First-principles data

Within HSE06, BaLu$_2$O$_4$ in Cmcm is found to have an E$_f$ of -3.3 eV per atom.
BaLaGaTaN$_3$ in Cmcm was studied in r2SCAN, where its density equals 7.24 g/cm^3, its cohesive energy equals 5.78 eV per atom and its electronic DOS g(E$_F$) equals 0.099 per eV per atom.
Within r2SCAN, CuGeSi$_3$As$_3$ in Pmn2$_1$ is found to have a density of 4.42 g/cm^3, an energy relative to the most stable decomposition products of 86 meV/atom and a cohesive energy of 3.81 eV per atom.
ordered Cs$_{0.25}$K$_{0.75}$(10$\bar{1}$0) in P6$_3$/mmc was studied in r2SCAN (remark: perhaps lowered by a distortion), where its E$_{surf}$ equals 0.1 J/m2.
Within r2SCAN, AlGeAsO6 in P42nm is found to have a self-trapping energy E$_{ST}$ of a hole of 0.09 eV and a separation between the STH level and the top of the valence band of 0.87 eV.
Within r2SCAN, BaSr$_3$Ga$_2$Nb$_2$O$_{12}$(110) in P4$_2$/mcm is found to have an E$_{surf}$ of 1.4 J/m2.
Sr$_3$CuNb$_2$O$_9$ in C2/m was studied in r²SCAN+U+rVV10, where its bulk modulus B equals 154 GPa.
Within r²SCAN+rVV10, against HSE06's band edges, interstitial H in Be3Si3B2As8 in P-4 is found to have a defect donor level below the conduction band edge of 1.12 eV, an energy of the defect's acceptor level (E$_{VBM}$ = 0) of 0.36 eV, a depth of the defect's deepest level from the nearer band edge of 0.36 eV and a formation energy of interstitial H⁺ with the Fermi level at the valence band maximum of 1.75 eV.
Within r2SCAN, Co12Zn3GaN3 in R-3m is found to have a density of 8.42 g/cm^3, an energy relative to the most stable decomposition products of 94 meV/atom, a cohesive energy of 4.13 eV per atom and an electronic DOS g(E$_F$) of 0.46 per eV per atom.
Within r2SCAN, the (211) surface of Zr3As in P42/n is found to have an E$_{surf}$ of 1.8 J/m2.
GeSi5 in C2 was studied in r²SCAN+rVV10, where its bulk modulus B equals 84 GPa.
Ca2ZnSi2O7 in P-421m was studied in r2SCAN, where its total magnetic moment per atom equals 0.0 μB per atom.
ScAlWO$_6$ in P$\bar{3}$1c was studied in HSE06, where its calculated E$_g$ equals 4.4 eV.
perovskite zinc metagermanate in Pnma was studied in HSE06 with spin-orbit coupling where it matters, at 300 K, where its electron density-of-states effective mass (HSE06) equals 0.27 m_e.
Within r²SCAN+D4, La7O8Te2 in I4mm is found to have a layer exfoliation energy of 38.4 meV Å⁻² and an exfoliation energy without dispersion correction of 32.8 meV Å⁻².
Ni$_3$Zn$_{18}$Si$_{19}$P$_{40}$ in P1 was studied in r2SCAN, where its total magnetic moment per atom equals 0.0 μB per atom.